1. amorphous Al2O3 with 7.2 OH per nm², reaction Mo(MeCp)(CO)2(NO) → Mo(MeCp)(CO)(NO)* + CO (Mo(MeCp)(CO)2(NO) = dicarbonyl(methylcyclopentadienyl)(nitrosyl)molybdenum) at a full inhibitor layer of bis(dimethylamino)dimethylsilane (bound by SiMe2(NMe2)2 + H* → SiC4H12N* + C2H7N; 1.8 per nm²), 1.11 nm² cell, gas at 10 Pa: transition-state theory on ωB97M-V//r²SCAN+rVV10 (remark: not checked against measurements; an unconfirmed saddle; one patch of a glass that a learned potential made; the slab has a lower form; with estimated vibrations) log k (base 10, k in s⁻¹) for the surface reaction from the adsorbed state at 250 °C -6.4